tetragonal Sr2AgAuBi2 (space group P-4m2, no. 115), +2% strain along the [100] axis, no transverse cell relaxation / DFT (r2SCAN) / density of electronic states g(E) within roughly 0.2 eV on either side of the Fermi level 0.058 states/eV per atom / E_strained − E_unstrained 2.438 meV atom⁻¹ / uniaxial tensile stress (negative in compression) 1.237 GPa